Computed values

the gas-phase reaction BH2(tBu) → BH2 + tBu | PBE0-D3(BJ) | B-C distance to the leaving ligand in the reactant 1.555 Å | total Wiberg-Mayer bond order to the leaving ligand 1.00 | relaxed force constant of the bond that breaks 362 N/m | Bader charge on the leaving ligand in the reactant -0.64 e | electronic dissociation energy to unrelaxed fragments 447 kJ/mol
gas-phase reaction B(nPr)Cl2 → BCl2 + nPr | PBE0-D3(BJ) | B-C distance to the leaving ligand in the reactant 1.555 Å | total Wiberg-Mayer bond order to the leaving ligand 1.02 | relaxed force constant of the bond that breaks 385 N/m | Bader charge on the leaving ligand in the reactant -0.60 e | electronic dissociation energy to unrelaxed fragments 478 kJ/mol
gas-phase reaction BMe2(CH2SiMe3) → BMe2 + CH2SiMe3 | PBE0-D3(BJ) | B-C distance to the leaving ligand in the reactant 1.548 Å | total Wiberg-Mayer bond order to the leaving ligand 1.08 | relaxed force constant of the bond that breaks 373 N/m | Bader charge on the leaving ligand in the reactant -0.66 e | electronic dissociation energy to unrelaxed fragments 503 kJ/mol
gas-phase reaction BMe2(OMe) → BMe(OMe) + Me | PBE0-D3(BJ) | B-C distance to the leaving ligand in the reactant 1.576 Å | total Wiberg-Mayer bond order to the leaving ligand 1.00 | relaxed force constant of the bond that breaks 359 N/m | Bader charge on the leaving ligand in the reactant -0.67 e | electronic dissociation energy to unrelaxed fragments 483 kJ/mol
the gas-phase reaction B(nBu)Cl2 → BCl2 + nBu | PBE0-D3(BJ) | B-C distance to the leaving ligand in the reactant 1.556 Å | total Wiberg-Mayer bond order to the leaving ligand 1.02 | relaxed force constant of the bond that breaks 380 N/m | Bader charge on the leaving ligand in the reactant -0.60 e | electronic dissociation energy to unrelaxed fragments 478 kJ/mol
gas-phase reaction BMe2(NEtMe) → BMe(NEtMe) + Me | PBE0-D3(BJ) | B-C distance to the leaving ligand in the reactant 1.586 Å | total Wiberg-Mayer bond order to the leaving ligand 0.99 | relaxed force constant of the bond that breaks 351 N/m | Bader charge on the leaving ligand in the reactant -0.67 e | electronic dissociation energy to unrelaxed fragments 480 kJ/mol
gas-phase reaction BMe2(CF3) → BMe2 + CF3 | PBE0-D3(BJ) | B-C distance to the leaving ligand in the reactant 1.616 Å | total Wiberg-Mayer bond order to the leaving ligand 0.90 | relaxed force constant of the bond that breaks 326 N/m | Bader charge on the leaving ligand in the reactant -0.75 e | electronic dissociation energy to unrelaxed fragments 456 kJ/mol
gas-phase reaction BBr3(C2H4) → BBr3 + C2H4 | PBE0-D3(BJ) (remark: a ligand is only loosely held) | B-C distance to the leaving ligand in the reactant 3.514 Å | total Wiberg-Mayer bond order to the leaving ligand 0.00 | Bader charge on the leaving ligand in the reactant 0.01 e | electronic dissociation energy to unrelaxed fragments 12 kJ/mol
the gas-phase reaction BMe(OMe)2 → B(OMe)2 + Me | PBE0-D3(BJ) | B-C distance to the leaving ligand in the reactant 1.570 Å | total Wiberg-Mayer bond order to the leaving ligand 0.99 | relaxed force constant of the bond that breaks 377 N/m | Bader charge on the leaving ligand in the reactant -0.65 e | electronic dissociation energy to unrelaxed fragments 494 kJ/mol
the gas-phase reaction BMe2(acac) → BMe(acac) + Me, acac: acetylacetonato | PBE0-D3(BJ) | B-C distance to the leaving ligand in the reactant 1.600 Å | total Wiberg-Mayer bond order to the leaving ligand 0.95 | relaxed force constant of the bond that breaks 328 N/m | Bader charge on the leaving ligand in the reactant -0.67 e | electronic dissociation energy to unrelaxed fragments 470 kJ/mol